| Compound | Case | Method | Remark | Result |
|---|---|---|---|---|
| perovskite SrTiO3 with 2 Sr replaced by Nd and 2 Ti by Al in a supercell of 8 formula units | one quasirandom arrangement, vanishing stress tensor, sp. gr. Cm | r²SCAN+rVV10 | not checked against measurements; 4f levels left out | proportion of the valence band edge derived from oxygen states 0.97; fractional contribution of titanium to the conduction band edge 0.95 |
| anatase TiO2 supercell of 16 formula units with 1 B substituting for Ti and 1 F for O | lowest-energy configuration found, zero stress, space group P1 | r²SCAN+rVV10 | not checked against measurements | proportion of the valence band edge derived from oxygen states 0.96; fractional contribution of titanium to the conduction band edge 0.97 |
| perovskite BaZrO3:Mg,Ta (1 Mg_Zr + 2 Ta_Zr per 8 f.u.) | lowest-energy configuration found, relaxed to zero stress, space group P4/mmm | r²SCAN+rVV10 | not checked against measurements; its symmetry isn't settled | proportion of the valence band edge derived from oxygen states 0.98; fractional contribution of zirconium to the conduction band edge 0.52; fractional contribution of tantalum to the conduction band edge 0.39; fractional contribution of oxygen to the conduction band edge 0.06 |
| perovskite BaZrO3 with 1 Mg for Zr and 1 O vacancy in 8 formula units | lowest arrangement found, stress-free, space group P4mm | r²SCAN+rVV10 | not checked against measurements; its symmetry isn't settled | proportion of the valence band edge derived from oxygen states 0.98; fractional contribution of oxygen to the conduction band edge 0.42; fractional contribution of barium to the conduction band edge 0.27; fractional contribution of zirconium to the conduction band edge 0.26; fractional contribution of magnesium to the conduction band edge 0.05 |
| anatase TiO2 with 1 C for Ti in 16 formula units | stress-free, space group P1 | r²SCAN+rVV10 | not checked against measurements | proportion of the valence band edge derived from oxygen states 0.96; fractional contribution of titanium to the conduction band edge 0.97 |
| perovskite SrZrO3:Bi,Na (1 Bi_Sr + 1 Na_Sr per 8 f.u.) | lowest-energy configuration found, zero stress, space group P1 | r²SCAN+rVV10 | not checked against measurements; functionals give different space groups | proportion of the valence band edge derived from oxygen states 0.85; proportion of the valence band edge derived from bismuth states 0.12; fractional contribution of zirconium to the conduction band edge 0.83; fractional contribution of strontium to the conduction band edge 0.09; fractional contribution of oxygen to the conduction band edge 0.07 |
| perovskite SrHfO3:In,Nb (1 In_Hf + 1 Nb_Hf per 8 f.u.) | lowest-energy configuration found, relaxed to zero stress, space group P-1 | r²SCAN+rVV10 | not checked against measurements | proportion of the valence band edge derived from oxygen states 0.86; proportion of the valence band edge derived from indium states 0.09; fractional contribution of niobium to the conduction band edge 0.60; fractional contribution of hafnium to the conduction band edge 0.24; fractional contribution of oxygen to the conduction band edge 0.13 |
| oxygen-deficient In-doped rutile TiO2 (2 Ti-site In and 1 O vacancy in 16 f.u.) | lowest-energy configuration found, zero stress, space group P1 | r²SCAN+rVV10 | not checked against measurements; the rutile cell can't hold a distortion that may lower it | proportion of the valence band edge derived from oxygen states 0.99; fractional contribution of titanium to the conduction band edge 0.91; fractional contribution of oxygen to the conduction band edge 0.08 |